At the LAK on r2SCAN geometries level, P-4m2 Si3Ge with 7.5×10²⁰ Cd atoms/cm³ occupying 2.08% of the Si positions (chemically ordered alloy, supercell of neutral dopants, mm2 dopant site with 2 Si and 2 Ge nearest neighbors, lattice constants from undoped r2SCAN, SOC not included) (remark: not checked against measurements; another form is close in energy, and other methods may prefer it; its carriers are neither clearly free nor bound; the valence band edge is ill-defined) shows a shift on doping of the fourth-lowest level into which the valence band edge splits (minority spin) of 0.634 eV and a spectral weight of the fourth-lowest level into which the valence band edge splits (minority spin) of 24 %.